MnNi2Zn (R-3m), fixed MnIr2Zn cell / SOGGA11 / electronic density of states near the Fermi level (within about 0.4 eV): 0.761 states/eV per atom / maximum spin magnetic moment on a single atom: 3.558 μB
Nb2TaVPb4Sb4 (I4mm) / DFT-r2SCAN / electronic density of states near the Fermi level (within about 0.4 eV): 0.448 states/eV per atom / spin polarization P close to the Fermi level: 7.09 % / maximum spin magnetic moment on a single atom: 2.228 μB
C12H16Cl2AgN4O2 (P-1) / HSE06+D3(BJ) (remark: doubtful: a missing or small moment may come from starting with too little spin, or none) / electronic density of states near the Fermi level (within about 0.4 eV): 0.066 states/eV per atom
Ta5VRhNi (P1), P1 chemical order, 58% hetero-pairs / DFT-HSE06 / electronic density of states near the Fermi level (within about 0.4 eV): 0.636 states/eV per atom